| crystal | symmetry | case | functional | remark | result | measured |
|---|---|---|---|---|---|---|
| TaRu3Ge2 | P4/mmm | - | HSEsol | - | lowest optical phonon frequency at Γ (imaginary shown as negative) 73.29 cm^-1 | - |
| Ti2Pt2GeSi | P-4m2 | - | PBEsol | without LO-TO splitting | highest Γ-point phonon frequency 340 cm^-1 | - |
| LiInAs | P$\bar{3}$m1, trigonal | - | HSE06 | - | electron effective mass 0.07 mₑ | - |
| Ni$_{2}$AuSn$_{2}$ | P3m1, trigonal | at a pressure of 3 GPa | r²SCAN | - | lowest optical phonon frequency at Γ (imaginary shown as negative) 67.61 cm^-1 | - |
| InGa5P6 | P31m | - | GFN1-xTB (tight binding) | without LO-TO splitting | highest Γ-point phonon frequency 347 cm^-1 | - |
| hexagonal CrSi$_{2}$ | - | - | GW (G0W0@r2SCAN) | - | calculated minimum direct energy gap 0.813 eV | smallest direct gap = 0.67 eV (optical absorption) |
| LaO2 | Immm | - | r²SCAN | - | cell volume per atom 16 Å3/atom | - |
| Ti2Si3C5 | P3m1 | - | SCAN | doubtful: it includes the strain energy of another functional's geometry | E$_{f}$ -0.2 eV per atom | - |
| Na$_{2}$CuSnCl$_{6}$ | R3, rhombohedral | - | r2SCAN+SOC | - | E$_{f}$ -1.4 eV per atom | - |
| K6OSI2 | Fm-3m | - | r²SCAN | - | electron effective mass 0.36 mₑ | - |
| Cu$_{2}$CaSnSSe$_{3}$ | Cm, monoclinic | - | MACE-MPA-0 (machine-learned potential) | - | Hill shear modulus 9.82 GPa; modulus of elasticity (Hill average) 27.49 GPa; Poisson's ratio (Voigt–Reuss–Hill average) 0.400; v$_{L}$ (polycrystal) 3.606 km s⁻¹; aggregate shear-wave velocity V$_{S}$ 1.472 km s⁻¹; θ$_{D}$ from the mean sound velocity 168.7 K | - |
| NaAgTe | P4/nmm, tetragonal | - | BEEF-vdW | - | reciprocal of the direction-averaged inverse hole effective mass 0.201 mₑ | - |